Computed values

We ran PBE on LaBiTi₂O₆ (P4/mmm, no. 123) (using the LaBiAl₂O₆ cell parameters) and found that its mean NN distance is 2.050 Å and its average distance from the Ti site to its 6 nearest neighbors is 1.903 Å.
We ran rVV10 on CaSn₂ZnS₄ (P4mm, no. 99) (pressurized to 2 GPa) and found that its V/N is 23 Å3/atom.
We ran r²SCAN on rutile-type zirconia and found that its εs is 34. Measurements on ZrO2 (phase not stated) find a static permittivity of 25 (gate dielectric).
We ran PBEsol on NbWO₄ (Cmmm, no. 65) (+1.6% axial strain in the [010] direction) and found that its V/N is 11 Å3/atom.
When Cu3VSeS3 (R3m) (+2.25% biaxial strain in the (0001) plane, other dimensions held) is calculated with r²SCAN, the E_strained − E_unstrained is 5.536 meV/atom and the direction-averaged in-plane stress σip (positive for tension) is 2.102 GPa.
When Ag2CuSn (P3m1) is calculated with vdW-DF-C09, the DOS within ~0.2 eV of EF is 0.298 states/eV per atom.
We ran PET-OMat-S (machine-learned potential) on Ca₃SbN (Pm3̄m, no. 221) (+2% axial strain in the [110] direction) and found that its min. optical phonon freq. at Γ (imag. as negative) is 94.40 1/cm.
We ran PBE on SiSn (Cm) (-3% uniaxial strain along [010]) and found that its DOS within ~0.2 eV of EF is 0.106 states/eV per atom.
When NaLiS2 (P3m1) (+1.5% biaxial strain in the (0001) plane) is calculated with PBEsol, the V/N is 19 Å3/atom.
When a sheet of NaSbSeTe (+1.2% uniaxial strain along a shortest lattice vector) is calculated with r2SCAN+D3(BJ), the valence band maximum below the vacuum level is 4.8 eV.
We ran PBE+D3(BJ) on HfWS₂Se₂ (P3m1, no. 156) (pressurized to 0.5 GPa) and found that its ΔV/V0 is -1.120 %.
We ran PBE+D3(BJ) on W3ReSe8 (P-6m2) (remark: without LO-TO splitting) and found that its highest phonon wavenumber at q = 0 (without LO–TO splitting) is 305 1/cm.